Calculated properties

Formula & Space group & Case & Method & Remark & Result \\
\hline
Re solute at the Σ7(21-30)[0001] STGB in hcp Ru & - & substitutional at a Ru site 2.1 Å from the GB plane, one solute per 0.61 nm² & DFT-r2SCAN & this method missed its lab check & segregation energy relative to a substitutional site in bulk Ru (negative = favorable segregation) -0.08 eV \\
bare Ir(111) & - & O atom (in O3Ru; bonded to Ru, and to Ir of the surface; one of 2 alike) of reacted RuO4 (split into O3Ru (on Ir) and O (on Ir)), coverage 0.98 per nm² & r2SCAN on r2SCAN+rVV10 geometries & other products may be lower & Q_Bader of O (ground state) -0.74 e; Bader atomic charge q(O) in the core-hole final state, hole charge counted -0.58 e; Bader electrons gained by the adsorbate upon core-hole creation (overestimates the charge transfer) 0.88 \\
gaseous CuO2 & - & name: copper dioxide & r2SCAN-D4//ωB97X-D3(BJ) & not checked against measurements; a ground state's spin is unsure & adiabatic ionization energy (rearranged cation) 11.05 eV \\
amorphous InGaZnO4 quenched at 270 K/ps & - & O atom (neighbours Zn at 1.98 Å (which has 4 O), Zn at 1.99 Å (5 O), In at 2.04 Å (4 O), Zn at 2.18 Å (4 O); 3.21 Å from the defect) at an O vacancy (charge +2; the missing O was bonded to 2 In and 1 Ga; nearest metals Ga at 1.9 Å, In at 2.4 Å, In at 2.6 Å, Ga at 3.5 Å and Ga at 3.5 Å) & HSE06 ΔSCF on r2SCAN geometries & not checked against measurements; a learned potential made the glass; without the cell's charged background, about 0.2 eV higher per unit of positive charge & O 1s XPS binding energy shift vs. the mean over O atoms in the defect-free film 0.11 eV \\
bare Co(0001) & - & surface Co atom (bonded to 9 Co, and to Si of the adsorbate; level with the adsorbate-free surface's top heavy atom; one of 3 alike) beside reacted SiMe3Cl (split into C2H6Si (on Co), CH3 (on Co) and Cl (on Co)), coverage 1.19 per nm² & r2SCAN+rVV10 & other products may be lower & shortest Co-Co bond distance 2.40 angstrom; upper end of the Co–Co bond-length range 2.50 angstrom; surface–adsorbate Co–Si bond length 2.26 angstrom \\
TiAl & P4/mmm & randomly placed interstitial O atoms, 11.8 per 100 lattice sites & DFT-PBEsol & - & volumetric mass density 3.96 g/cm3; volume dilatation referred to a perfect lattice of as many sites (uncertain by no less than 0.5 percentage points) 4.6 % \\
hydroxyl-covered monoclinic ZrO2(-111) with a bridging OH density of 4.5 × 10¹⁴ cm⁻² & - & C atom (in C2H3O2; bonded to 3 H and C) of reacted acetic acid (split into C2H3O2 (on Zr) and H (on O)), θ = 0.75 nm⁻² & PBEsol ΔSCF on r2SCAN+rVV10 geometries & its lab check passed, but had no case like this; other products may be lower & BE(C 1s) relative to E_vac of the surface prior to adsorption (single-line experimental calibration) 290.03 eV \\
a-GaZnO (Ga:Zn = 5:1) & - & O atom (bonded to 2 Ga and 1 Zn; 3.12 Å from the defect) at interstitial H (charge +1; as a hydroxyl; nearest metals Zn at 2.4 Å, Ga at 2.6 Å, Ga at 2.6 Å, Zn at 2.8 Å and Zn at 2.8 Å) & DFT-r2SCAN & such values missed their lab check; a learned potential made the glass & ¹⁷O C_Q 5.89 MHz; electric field gradient asymmetry parameter 0.47 \\
cubic calcium fluoride & - & Y dopant on a Ca site (YCa) & DFT-r2SCAN & - & net atomic charge of Y from Bader analysis, defect charge state +1 2.42 e \\
α-cristobalite SiO2(101) with 4.9 single silanols per nm² & - & etch step (*O)3SiF + H2(g) → (*O)2SiHF + *OH (H2 breaking the Si-O back bond), 1.63 nm² cell & HSE06-D3(BJ)//r2SCAN+rVV10 with a CCSD(T) cluster correction & not checked against measurements & energy of adsorption before reaction (negative = favourable) -0.07 eV; ΔE_rxn from isolated reactants to product 1.50 eV \\
reaction TaCp(CO)* → Ta(Cp)* + CO* on Al-terminated Al3Ta(110) & - & - & optB88-vdW//rev-vdW-DF2 & the same calculation in rev-vdW-DF2 missed its lab check; a much lower path may exist; an earlier saddle may be higher & activation barrier relative to the adsorbed reactant 1.68 eV \\
gas-phase reaction SnH3(OEt) → SnH2 + EtOH & - & - & transition-state theory on ωB97M(2)//PBE0-D3(BJ) & not checked against measurements & log10(k∞/s⁻¹) at 200 °C -8.7; log10(k∞/s⁻¹) at 300 °C -4.8; log10(k∞/s⁻¹) at 400 °C -2.0 \\
a-GaZnO (Ga:Zn = 2:1) & - & Ga atom (neighbours O at 1.83, 1.85 and 1.89 Å; H at 1.57 Å; nearest metal Ga at 3.00 Å; 1.57 Å from the defect) at an O vacancy holding one H (charge +1; as H on metal; the missing O was bonded to 2 Ga and 2 Zn; nearest metals Ga at 1.8 Å, Zn at 2.1 Å, Ga at 2.4 Å, Zn at 2.6 Å and Ga at 3.4 Å) & r2SCAN ΔSCF & not checked against measurements; a learned potential made the glass; without the cell's charged background, about 0.2 eV higher per unit of positive charge & Ga 2p XPS binding energy shift vs. the mean over Ga atoms in the defect-free film -0.09 eV \\
surface reaction SiH2I* → SiH2* + I* on the Si-terminated IrSi(011) surface (axes b < a < c) & - & - & rev-vdW-DF2 & - & d(Si–I) at the transition state for the bond being cleaved 2.82 angstrom; imaginary frequency of the transition state (magnitude, rigid slab) 38 cm⁻¹; net Bader charge on the adsorbate in the activated complex 0.36 e; ZPE correction to the forward barrier -0.01 eV \\
HfPtAl & P-62m & geometry optimized at the r²SCAN level & r2SCAN + spin-orbit coupling + Boltzmann transport with a constant mean free path & the same calculation in r2SCAN missed its lab check; so anisotropic that a polycrystal's value can lie far from the mean & Hall carrier concentration n_H at 295 K (from the magnitude of the mean R_H) 1.26 ×10²² cm⁻³; ratio of Hall mobility to mean free path (in nm) at 295 K 2.81 cm²/(V s) \\
wurtzite ZnO & P63mc & Ir on Zn's site, with the pure elements as reservoirs & rev-vdW-DF2 with HSE06 band edges & not checked against measurements & formation energy for E_F in the middle of the band gap 4.34 eV; stable charge state q at midgap E_F 2 e \\
a shorted capacitor of wurtzite Zn0.67Mg0.33O (0001) between N-ended TaN(111) electrodes & - & 8 cation planes thick, ordered alloy with zigzag chains of the rarer cation, rock-salt TaN strained to fit the film, abrupt single-domain model & r2SCAN+rVV10 & the same calculation in HSE06 missed its lab check; an electrode reconstructed; sensitive to the k-mesh; carriers spilled into the film in r2SCAN+rVV10, so barriers and fields reflect a pinned band edge, not the interface & electron barrier Φ_e at the interface with negative bound polarization charge -0.62 eV; n-type Schottky barrier with polarisation pointing towards the interface -0.04 eV; p-type SBH (polarization away from the interface) 2.77 eV; E_F − E_V at the interface that the polarisation points towards 2.18 eV \\
wurtzite gallium nitride & P6_3mc & N-site vacancy neighboring an In dopant on a Ga site (VN–InGa), overall spin moment 0 μB when the defect charge is +1, 1 μB when it is 0 & DFT-HSE06 & such energies were too low in their lab check & vertical absorption energy for exciting an electron from the defect at charge 0 to the conduction band 0.85 eV; vertical emission energy for radiative capture of a hole by the defect in charge state 0 2.36 eV \\
hydrogen-terminated Si(110) surface & - & reaction Ge2H6(g) + H* → GeH3* + GeH4(g) (exchange with a surface group; the molecule's Ge atom gives one of its own H atoms to the leaving group, and takes the surface's) at a surface Si atom, lateral cell area of 1.25 nm² & transition-state theory on r2SCAN+rVV10 & not checked against measurements; a lower path may exist & log10 of the number of barrier crossings per second per free site from the gas at 1 Torr, 400 °C -6.5; log10 of the number of barrier crossings per second per free site from the gas at 1 Torr, 600 °C -4.2; log10 of the number of barrier crossings per second per free site from the gas at 1 Torr, 800 °C -2.7; log10 of the number of barrier crossings per second per free site from the gas at 1 Torr, 1000 °C -1.6; log10(k/s⁻¹) from the adsorbed state at 400 °C 2.3 \\
antipolar ZrO2 (orthorhombic, Pbca, No. 61) with cation-site occupancies of 6.25% Ga and 6.25% Sc and a compensating O-site vacancy fraction of 3.12% & - & stress-free, Zr28Ga2Sc2O62 SQS supercell, one configuration & HSE06 on r2SCAN+rVV10 geometries & not checked against measurements & theoretical bandgap (counting any defect levels) 5.21 eV \\
amorphous Ga2O3 & - & O atom (bonded to 3 Ga; 3.18 Å from the defect) at interstitial H (charge -1; as H on metal; nearest metals Ga at 1.6 Å, Ga at 2.2 Å, Ga at 2.5 Å, Ga at 2.6 Å and Ga at 3.2 Å) & LAK on r2SCAN geometries & such values missed their lab check; a learned potential made the glass; usually not the lowest form at this charge; includes a lasting rearrangement of the glass & ¹⁷O C_Q 3.87 MHz \\
a-Si3N4 with an areal density of 4.3 per nm² for NH2 and 4.3 per nm² for NH & - & reaction N-H* + WCl5 → N-WCl4* + HCl, 1.16 nm² surface unit cell, gas-phase pressure of 10 Pa & transition-state theory on optB88-vdW//r2SCAN+rVV10 & r2SCAN+rVV10 missed its lab check on sticking probabilities; its edge-sharing tetrahedra may be unusually reactive; one patch of a glass that a learned potential made; other bonds change too; the slab has a lower form & log10 of the reverse rate constant in s⁻¹ at 250 °C 5.4; log10 of the reaction probability per surface collision at 250 °C 0.0 \\
reaction PtF6(g) + 3 SiH3CH3(g) → PtSi(s) + 2 SiF3CH3(g) + 9/2 H2(g) + CH3(g) & - & - & RPBE//rev-vdW-DF2 & this method missed its lab check, putting depositions too far uphill & ZPE-uncorrected reaction energy (electronic energies only) -15.21 eV; reaction free energy at 200 °C with each gas at 1 bar -17.24 eV; reaction free energy at 300 °C with each gas at 1 bar -17.62 eV; reaction free energy at 400 °C with each gas at 1 bar -18.01 eV \\
amorphous Al2O3/bixbyite In2O3(001) heterostructure containing a near-interface W_In center with extra H & - & distance to interface 1: 6.6 Å, bixbyite In2O3 side & HISS & one site in one model; the passivant doesn't stay bonded at the defect; an unsure charge correction; the same calculation in HSE06 missed its lab check & +4/+3 thermodynamic transition level with respect to the VBM of bixbyite In2O3 2.78 eV \\